Simulation summary

r²SCAN on r²SCAN+rVV10 geometries gives a surface Co atom (bonded to 7 Si, and to Br and Ti of the adsorbate; 0.3 Å below the adsorbate-free surface's top heavy atom) beside reacted TiBr4 (split into Br3Ti (on Co and Si) and Br (on Co and Si)) on uncovered (111) face of CoSi₂ with a terminal silicon–cobalt–silicon trilayer (adsorbed at an areal density of 0.91/nm²) (remark: other products may be lower) a Bader charge of Co (ground state) of -0.75 e and a Bader charge of Co (with the core hole, counting its charge) of -0.52 e.
DFT-r2SCAN predicts that a single interstitial Co atom in a-TeO₂ (charge q = 0, average of all cells) (remark: a learned potential made the glass) has a Bader charge of Co (at the start of migration) of 1.25 e, a net spin moment (at the start of migration) of 3 μB, a distance from Co to its nearest atom (at the start of migration) of 1.90 Å and a strain energy of the glass (at the start of migration) of 4.12 eV.
r²SCAN on r²SCAN+rVV10 geometries gives a surface Co atom (bonded to H and 9 Co; level with the adsorbate-free surface's top heavy atom; one of 6 alike) beside the adsorbed product of the step SiH2* → SiH* + H* (earlier: SiH4 dissociates at its bond to H, then the fragment gives H to the face) on bare Co(0001) (coverage 1.19 per nm²) (remark: the product may have lower forms) a Bader charge of Co (ground state) of 0.07 e, a Bader charge of Co (with the core hole, counting its charge) of -0.05 e, a local spin moment of Co (ground state) of 1.85 μB and a local spin moment of Co (with the core hole) of 0.48 μB.
DFT-r2SCAN predicts that a Co atom occupying a Ni lattice site in NiSi₂ (space group Fm3̄m) has a Bader charge of Co of -1.01 e, a magnetic moment of Co of 0 μB and a shortest Co-Si distance of 2.31 Å.
DFT-r2SCAN gives an extra Co atom in amorphous SnO2 (charge +2, mean over cells' lowest sites) (remark: a learned potential made the glass) a Bader charge of Co of 1.39 e and a net spin moment of 3 μB.
r²SCAN on r²SCAN+rVV10 geometries gives a Co atom (bonded to 5 C and Co, and to Ge of the surface) of intact adsorbed dicobalt hexacarbonyl tert-butylacetylene on bare Ge(100), with buckled dimers (p(2×2)) (coverage 0.78 per nm²) (remark: partly dissociated, with a bond stretched by over 18%) a Bader charge of Co (ground state) of 0.48 e, a Bader charge of Co (with the core hole, counting its charge) of 0.34 e and an adsorbate's gain of Bader electrons with the core hole (which overstates the charge transfer) of 0.43.
r²SCAN on r²SCAN+rVV10 geometries gives a Co atom (in C12H10Co2O6; bonded to 6 C and Co) of reacted dicobalt hexacarbonyl tert-butylacetylene (rearranged) on 0.5 ML O(3-fold hollow)/Mo(110)-(2×1) (adsorbed at an areal density of 0.55/nm²) (remark: other products may be lower) a Bader charge of Co (ground state) of 0.61 e, a Bader charge of Co (with the core hole, counting its charge) of 0.46 e and an adsorbate's gain of Bader electrons with the core hole (which overstates the charge transfer) of 0.79.
DFT-r2SCAN predicts that an extra Co atom in phosphosilicate glass with one P to eight Si (charge 0, mean over cells) (remark: the glass is a bond-switching model) has a Bader charge of Co (at the transition state of migration) of 0.88 e, a net spin moment (at the transition state of migration) of 3 μB, a distance from Co to its nearest atom (at the transition state of migration) of 1.93 Å and a strain energy of the glass (at the transition state of migration) of 5.66 eV.